{"formula": "tetragonal Mn2TaHf", "sg": "P4/mmm", "xc": "OFR2", "density of states within about 0.4 eV of the Fermi level [states/eV per atom]": 0.848, "spin polarisation near the Fermi level [%]": -31.12, "largest spin moment on one atom [μB]": 0.385}
{"formula": "trigonal Ir4NiCoSi4", "sg": "P-3m1", "case": "superlattice, 2/2 stacking", "xc": "OFR2", "density of states within about 0.4 eV of the Fermi level [states/eV per atom]": 0.355}
{"formula": "Gd4BiSbO4", "sg": "P4/mmm", "case": "1 + 1 superlattice", "xc": "optB88-vdW+U", "density of states within about 0.4 eV of the Fermi level [states/eV per atom]": 0.138, "spin polarisation near the Fermi level [%]": -0.74, "largest spin moment on one atom [μB]": 6.843}
{"formula": "tetragonal PdErAsP", "sg": "P4/nmm", "xc": "HSE", "density of states within about 0.4 eV of the Fermi level [states/eV per atom]": 0.457, "spin polarisation near the Fermi level [%]": 11.65, "largest spin moment on one atom [μB]": 2.952}